We ran HSE06 on the S2SeZn3(10-10) surface in P31m (thickness t = 5.8 Å) and found that its surface energy is 0.40 J/m².
When the Nb2Si6Ta(0 0 1) surface in C222 (thickness t = 13.1 Å) is calculated with PET-OMat-S (machine-learned potential), the surface energy is 1.84 J/m².
When the Ga2S4Sb(1 0 0) surface in I4/m (thickness t = 14.4 Å) is calculated with rev-vdW-DF2 (remark: doubtful: it includes the strain energy of another functional's geometry), the surface energy is 0.33 J/m².
We ran r²SCAN on the AgAlCu2(1 1 0) surface in P4mm (thickness t = 10.9 Å) and found that its surface energy is 1.22 J/m².
When the IrTi(0 1 0) surface in Cmcm (thickness t = 4.1 Å) is calculated with r²SCAN+SOC (remark: doubtful: it includes the strain energy of another functional's geometry), the surface energy is 2.36 J/m².
We ran PBEsol on the Ga2HfTi2(1 0 0) surface in P4/mbm (thickness t = 3.6 Å) and found that its surface energy is 2.23 J/m².
We ran PBEsol on the AlY(1 1 0) surface in Pm-3m (thickness t = 12.6 Å) and found that its surface energy is 1.26 J/m².
We ran r²SCAN on the GeZr2(1 0 1) surface in I4/mcm (thickness t = 8.3 Å) and found that its surface energy is 1.95 J/m².
We ran LDA on the Cu3Pt4W(1 0 0) surface in I4/mmm (thickness t = 5.8 Å) (remark: doubtful: it includes the strain energy of another functional's geometry) and found that its surface energy is 2.85 J/m².
We ran PBEsol on the BaGaPdSr(11-20) surface in R3m (thickness t = 6.7 Å) and found that its surface energy is 0.62 J/m².
When the Mo6V(10-11) surface in R-3m (thickness t = 11.2 Å) is calculated with r²SCAN+rVV10, the surface energy is 3.67 J/m².
We ran PBEsol on the CHfN3Zr3(1 1 0) surface in P4mm (thickness t = 11.4 Å) and found that its surface energy is 1.68 J/m².